With r2SCAN+rVV10, we obtain for In(acac)3 adsorbed on α-cristobalite SiO2(101) with 4.9 single silanols per nm² (molecular adsorption, coverage 0.61 nm⁻²) a substrate deformation energy E$_{def}$,sub of 0.25 eV, a distortion energy of the adsorbate, E$_{dist}$,ads of 0.08 eV, an interaction energy of the strained adsorbate and surface in the distortion/interaction analysis of -1.82 eV and a dispersion component of the adsorption energy from the nonlocal correlation functional of -0.61 eV.